SbTeCl [#156] by HSE → calculated least direct gap 1.53 eV, calculated band gap with spin-orbit coupling 1.22 eV, calculated least direct gap with spin-orbit coupling 1.26 eV
AuAsO2 [#5] by HSE → calculated least direct gap 2.33 eV, calculated band gap with spin-orbit coupling 2.17 eV, calculated least direct gap with spin-orbit coupling 2.17 eV
ZnKBP2O8 [#15] by HSE → calculated least direct gap 6.87 eV, calculated band gap with spin-orbit coupling 6.85 eV
MgSe2O5 [#60] by HSE → calculated least direct gap 4.40 eV, calculated band gap with spin-orbit coupling 4.39 eV